Simulation summary

HISS predicts that pyrite FeS₂ in Pa3̄ (geometry optimized with r2SCAN) has a calculated E_gap of 3.01 eV.

HSE06 gives spinel CdCr₂O₄ in Fd3̄m a calculated Eg (direct) of 4.17 eV.

vdW-DF3-opt2 gives TmZn in Pm-3m an a-axis lattice constant of 3.480 Å. In experiments on it, a = 3.515 Å (CsCl type, X-ray powder diffraction).

RPBE predicts that full-Heusler Ru₂TiGe has a cell volume per atom of 14.3 A^3/atom.